Simulation summary

- the gas-phase dissociative ionization e⁻ + CH2FCH=CH2 → CHFCHCH2⁺ + H + 2 e⁻, parent molecule: 3-fluoropropene: CCSD(T)//ωB97X-D3(BJ) thermochemical threshold energy at 0 K 11.47 eV
- e + CuCl(THF) → CuCl⁻ + THF (dissociative attachment, gas phase), thf: tetrahydrofuran: B2GP-PLYP-D3(BJ)//ωB97X-D3(BJ) (remark: not checked against measurements) thermochemical threshold energy at 0 K 0.23 eV
- gas-phase dissociative electron attachment e⁻ + Co(CO)(NO)(CNMe) → Co(CO)(NO) + CNMe⁻ (as loosely held pieces), CNMe: methyl isocyanide: PBE0-D3(BJ)//ωB97X-D3(BJ) (remark: not checked against measurements) thermochemical threshold energy at 0 K 1.96 eV
- gas-phase dipolar dissociation e⁻ + TiF4(AsH3) → TiF4⁻ + AsH3⁺ + e⁻: ωB97M-V//ωB97X-D3(BJ) (remark: not checked against measurements) thermochemical threshold energy at 0 K 8.07 eV